| formula | symmetry | functional | E_f [eV atom⁻¹] | experiment |
|---|---|---|---|---|
| CsAg2VO4 | I-42m | r2SCAN+rVV10 | -1.66 | - |
| Na4LiCu5O6F2 | P21/m, #11 | r2SCAN+U | -1.50 | - |
| NaMo3Se3 | P63/m | r2SCAN+rVV10 | -0.74 | - |
| Cu2MgHfO4 | P2/m, #10 | DFT-r2SCAN | -2.32 | - |
| Zr2Fe2GeSi | Pmc21 | DFT-r2SCAN | -0.66 | - |
| Ru3Pt2 | R-3m, #166 | DFT-r2SCAN | -0.01 | - |
| orthorhombic Cr2Mo3O12 | Pbcn, #60 | DFT-r2SCAN | -2.20 | - |
| RbScO(CN2) | P4/nmm, #129 | r2SCAN+rVV10 | -1.53 | - |
| Mg11As4Se5 | R-3m, #166 | DFT-r2SCAN | -1.07 | - |
| PbMg23N16 | P1, #1 | r2SCANh | -0.81 | - |
| (H3O)6Sn2SbCl18·24H2O | P-1, #2 | r2SCAN+rVV10 | -1.08 | - |
| CaIr2Si2 | Pnma, #62 | DFT-r2SCAN | -0.86 | - |
| Sr7Cu16CdO24 | P2/m, #10 | r2SCAN+U | -1.50 | - |
| Hf2TeSe3 | P-3m1, #164 | r2SCAN+rVV10 | -1.39 | - |
| Ag13Ta12N11 | P-6m2 | DFT-r2SCAN | -0.79 | - |
| RhNbO4 | Pca21, #29 | DFT-r2SCAN | -2.07 | - |
| CsHf3Sn2Bi3 | P6/mmm, #191 | r2SCAN+rVV10 | -0.29 | - |
| NaMgHf2B6 | P-3m1, #164 | DFT-r2SCAN | -0.63 | - |
| V12N13 | P-6m2, #187 | DFT-r2SCAN | -1.23 | - |
| Mg2Pt7Au | P4/mmm | DFT-r2SCAN | -0.48 | - |
| antiperovskite Fe3ZnC | - | OFR2 | 0.04 | - |
| RbLiSc2O4 | P63/mmc, #194 | r2SCAN+rVV10 | -3.12 | - |
| HfIr | Cmcm, #63 | DFT-r2SCAN | -1.00 | HfIr (phase not stated): formation enthalpy -196.1 kJ/mol (crystal structure not reported) |
| AcI3 | P-6, #174 | r2SCAN+rVV10 | -1.81 | - |